Computed values

Q: What does rVV10 give for TaPtSe4 (P2/m, monoclinic)?
A: The near-Fermi-level density of states (DOS, window half-width ≈ 0.2 eV) is 0.581 states/eV per atom.

Task: estimate the PBEsol result for WMoCo6 (P-6m2, hexagonal) (at 5 GPa).
Answer: near-Fermi-level density of states (DOS, window half-width ≈ 0.2 eV) 0.820 states/eV per atom, spin polarization P close to the Fermi level -3.36 % and max. atomic spin moment m_s 0.296 μB